C12H8CdN10S2 in Aea2, #41
functional: r²SCAN+rVV10 shifted to the HSE06 gap
refractive index for 589 nm light polarised parallel to the a-axis: 1.96
refractive index n along [010] at λ = 589 nm: 1.95
n (E ∥ c, λ = 589 nm): 1.71

BaPd4In6 in I-42m, #121
functional: DFT-r2SCAN
bare Drude plasma energy: 3.05 eV
minimum unscreened plasma energy over polarizations: 2.85 eV
energy of the lowest-lying plasmon: 10.99 eV
localized surface plasmon resonance quality factor −ε_1/ε_2 at 633 nm: 0.01
percentage of solar radiation absorbed by an opaque slab: 41 %
T_lum (film thickness 10 nm): 20 %

CoSc6Te5 in C2/m, #12
functional: r²SCAN+rVV10
density of states at the Fermi level with spin-orbit coupling: 0.20 per eV per atom

RhPt2Ga2 in P-3m1, #164
functional: DFT-r2SCAN
Rh 4d electron count per atom (filled states): 8.4
occupied Rh 4d band center relative to the Fermi level: -2.31 eV
Pt 5d electron count per atom (filled states): 9.0
occupied Pt 5d band center relative to the Fermi level: -3.52 eV
Ga 4s electron count per atom (filled states): 1.1
occupied Ga 4s band center relative to the Fermi level: -7.71 eV